{"formula": "ethylenediamine-assisted hydrolysis of the Si–O bond in Si(OH)3-OSi(OH)3 (SiO2 cluster model) in aqueous solution", "case": "with 3 extra explicit water molecules and 1 M etchant, via an associative route", "xc": "B3LYP-D4/C-PCM", "remark": "this method missed its lab check", "ΔG at 25 °C from the lower to the upper of the two points defining the ωB97M-V barrier [kJ mol⁻¹]": 31.6}